Simulation summary

Ru(0001), with a quarter layer of O in hcp hollows (2×2), C atom (in a molecule with no bond to the surface; bonded to 3 H and Si; C-Si 1.87 Å) of intact adsorbed SiMe3(OEt), coverage 0.99 per nm² / r2SCAN ΔSCF on r2SCAN+rVV10 geometries (remark: not checked against measurements) / core-level C 1s binding-energy shift (relative to C bonded to 3 H and Si in gaseous SiMe3(OEt), 1.86 Å from its heavy neighbour, after adding the adsorbate-free surface's work function): -0.77 eV / initial-state part of the C 1s shift (relative to C bonded to 3 H and Si in gaseous SiMe3(OEt), 1.86 Å from its heavy neighbour, after adding the adsorbate-free surface's work function): 1.71 eV / final-state (screening) part of the C 1s shift (relative to C bonded to 3 H and Si in gaseous SiMe3(OEt), 1.86 Å from its heavy neighbour, after adding the adsorbate-free surface's work function): -2.48 eV
α-cristobalite SiO2(101) with 2.4 OSiMe3 and 2.4 OH per nm², C atom (in a molecule with no bond to the surface; bonded to 2 H, O and C) of intact adsorbed BuOH, coverage 0.61 per nm² / r2SCAN ΔSCF on r2SCAN+rVV10 geometries (remark: not checked against measurements; one of several forms of this termination) / core-level C 1s binding-energy shift (relative to C bonded to 2 H, O and C in gaseous BuOH): -1.08 eV / initial-state part of the C 1s shift (relative to C bonded to 2 H, O and C in gaseous BuOH): -0.04 eV / final-state (screening) part of the C 1s shift (relative to C bonded to 2 H, O and C in gaseous BuOH): -1.04 eV